Simulation summary

PET-OMat-S (machine-learned potential) gives the Cu(Pb) defect in rhombohedral tetracesium lead hexabromide (1 in 4) a substitution energy E_sub of 2.34 eV.
AM05 predicts that the (101) Ruddlesden-Popper Sr3Fe2O6 surface (11.2 Å film) (remark: not the ground state; doubtful: it includes the strain energy of another functional's geometry) has a specific surface energy of 0.87 J/m².
r²SCAN gives Zr8AlIn3 in Imm2 an average distance from Al to its 11 nearest neighbors of 3.083 angstrom.
WC predicts that a neutral Ti-on-Zr antisite in HfZr2TiO8 in C2/m (36-atom cell) has a calculated largest gap near E_F of 2.525 eV and a calculated HOMO-LUMO gap of 2.525 eV.